Q: What does DFT-r2SCAN give for GeRuO₄ in C2/m, no. 12?
A: The density is 6.59 g/cm^3, the ΔE vs. competing phases is 90 meV per atom and the cohesive energy of the solid is 5.01 eV/atom.